crystal	system	theory	remark	participation of the named motion in the band [%]
a-SiO2 with 4.1 surface OH sites per nm²	band of the Si-O stretch of OH bonded to Si (mixed with the bend of OH bonded to Si; motion of the slab's own bonds; the higher in wavenumber of 2 such; one mode per cell) at the reacting site after the step O-H* + SiCl4 → O-SiCl3* + HCl, cell covering 1.5 square nanometres	r²SCAN+rVV10	one small patch, and a learned potential made the glass; the product may have lower forms; less sure, as it couples to atoms that were held	45